DFT results

formula	space group	case	functional	remark	result
AlGa4SbAs4	I-4m2	-	PBE+D3	doubtful: the gap is so narrow that the bands may be inverted	directionally averaged hole effective mass (harmonic mean) 0.063 mₑ
TiHfGeSi3	C2	+0.5% [100] uniaxial strain	GGA-PBE	-	DOS within ~0.2 eV of EF 0.343 states/eV per atom